First-principles data

Compound & Space group & Theory & Result \\
\hline
Ti₅TaZn₄ & #123 & DFT (r2SCAN) & nearest neighbours (Ti–Zn) 2.72 Å; nearest neighbours (Ti–Ta) 2.80 Å \\
Y₄AuN₃ & #194 & DFT (r2SCAN) & nearest neighbours (Y–N) 2.40 Å; nearest neighbours (Y–Au) 3.02 Å \\
Eu₂Au₃Al₄Si₂ & #65 & DFT (r2SCAN) & nearest neighbours (Si–Si) 2.43 Å; nearest neighbours (Au–Si) 2.47 Å; nearest neighbours (Au–Al) 2.58 Å; nearest neighbours (Eu–Si) 3.22 Å \\
CaFeO₂Br & #12 & r2SCAN+U & nearest neighbours (Fe–O) 1.90 Å; nearest neighbours (Ca–O) 2.29 Å; nearest neighbours (Ca–Br) 3.02 Å \\
In₂GaPuI₆ & #146 & r2SCAN+rVV10 & nearest neighbours (Pu–I) 3.08 Å; nearest neighbours (Ga–I) 3.19 Å; nearest neighbours (In–I) 3.46 Å \\
CsTlZnCl₄ & #11 & r2SCAN+rVV10 & nearest neighbours (Zn–Cl) 2.24 Å; nearest neighbours (Tl–Cl) 3.14 Å; nearest neighbours (Cs–Cl) 3.40 Å \\
K₂Pb₂TeS₂ & #12 & r2SCAN+rVV10 & nearest neighbours (Pb–S) 2.65 Å; nearest neighbours (Pb–Te) 3.14 Å; nearest neighbours (K–K) 3.37 Å \\
CeAgAs₂ & #129 & DFT (r2SCAN) & nearest neighbours (Ag–As) 2.77 Å; nearest neighbours (As–As) 2.87 Å; nearest neighbours (Ce–As) 3.04 Å \\